First-principles data

- hafnon (hafnium(IV) silicate), Y<sub>Hf</sub>–V<sub>O</sub> pair, most stable geometry for each charge state: DD-r2SCAN (remark: not checked against measurements) relaxation volume ΔV<sub>rel</sub> of the -1 charge state, Fermi energy at the valence band edge 4.7 Å3, charge-state -1 relaxation volume, Fermi level pinned to the conduction band edge 0.8 Å3, formation energy shift per percent of tensile biaxial (001) strain, q = -1, at E<sub>F</sub> = E<sub>V</sub> -102 meV/%, minimum ∂E<sub>form</sub>/∂ε over orientations, uniaxial tension along [100] with lateral relaxation, charge state -1, Fermi level at E<sub>v</sub> -67 meV/%, max ∂E<sub>form</sub>/∂ε for [100] uniaxial stress, tension positive, maximum taken over orientations, charge state q = -1, ε<sub>F</sub> = VBM -30 meV/%
- HCHO(ads) on Br-precovered Mo(110) with an Br areal density of 6.2 × 10^14 cm⁻², 1.12 nm² of surface per periodic cell: rev-vdW-DF2 (remark: this method missed its lab check on clean surfaces) adsorption energy E<sub>ads</sub> (negative = bound) -1.75 eV, ΔΔE_ads vs. clean surface (positive = weaker binding) 0.65 eV
- a-InGaZnO<sub>4</sub> with 6.9 surface OH sites per nm², band of the Si-H stretch of SiH3 bonded to O (the 2nd highest in wavenumber of 3 such; one mode per cell) at the reacting site before the step O-SiH3* + H2O → O-SiH2(OH)* + H2 (earlier: SiH3(NiPr2) binds at O-H and loses NiPr2 as HNiPr2), cell covering 1.2 square nanometres: r2SCAN+rVV10 (remark: one small patch, and a learned potential made the glass) average interatomic distance in the bonds that stretch 1.493 angstrom, Cartesian force constant of the bonded pair projected onto the bond axis 15.6 eV/Å²
- TaH<sub>2</sub>I<sub>3</sub> + H<sub>2</sub> → TaH<sub>3</sub>I<sub>2</sub> + HI (gas-phase protonolysis): ωB97X-D3(BJ) Ta–I interatomic distance for the bond that reacts in the first reactant 2.60 angstrom, Ta-I Mayer BO (reacting bond, reactant 1) 1.28, Ta Hirshfeld charge (first reactant) 0.38 e, H–H distance of the second reactant's reacting bond 0.76 angstrom, order of the reacting hydrogen-hydrogen bond in the second reactant from Mayer analysis 1.00
- diamond cubic elemental silicon, Ru<sub>i</sub> center, charge-neutral, N↑ − N↓ = 2: r2SCAN + T-matrix and Boltzmann transport (remark: this method missed its lab check; leaves out scattering by the defect's spin or reorientation; rough, as it's largely extrapolated to long waves) 300 K lattice thermal conductivity at a defect density of 1E21 cm-3 22.9 W m-1 K-1
- adsorbed rhenium cluster of 2 atoms on clean AlN(10-10), most stable isomer not lying flat on the surface: r2SCAN+rVV10 smallest Re-Re separation within the cluster 2.16 angstrom, minimum distance to surface N atoms 2.18 angstrom, cluster charge by Bader (QTAIM) partitioning -0.23 e, Hirshfeld-partitioned net spin moment on the supported cluster 2.1 Bohr magnetons, cluster–substrate binding energy excluding the relaxation of the detached cluster (positive = bound) 4.50 eV
- aqueous reaction HOCl + H16OSi10 (SMILES O[Si]12[SiH2][SiH]3[SiH2][SiH]([SiH2][SiH]([SiH2]3)[SiH2]1)[SiH2]2) → HCl + H16O2Si10 (SMILES O[Si]12O[SiH2][SiH]3[SiH2][SiH]([SiH2][SiH]([SiH2]3)[SiH2]1)[SiH2]2), 1 M undissociated species in pure water, implicit solvent only: ωB97M-V/SMD//B3LYP-D4 (remark: checked against only a few measurements) reaction Gibbs energy Δ<sub>r</sub>G at 25 °C -414.4 kJ/mol, E<sub>el</sub>(products) − E<sub>el</sub>(reactants) -418.8 kJ/mol
- amorphous oxide of In and Ga in the atomic ratio 1:2, O atom (bonded to 3 Ga; 2.46 Å from the defect) at interstitial H (charge -1; as a hydroxyl; nearest metals Ga at 2.3 Å, Ga at 2.4 Å, Ga at 2.6 Å, Ga at 3.0 Å and In at 3.3 Å): HSE06 on r2SCAN geometries (remark: such values missed their lab check; a learned potential made the glass; metals trap two of the electrons, and in HSE06 such forms are almost never as stable as charge +1) NQCC C_Q for ¹⁷O 6.91 MHz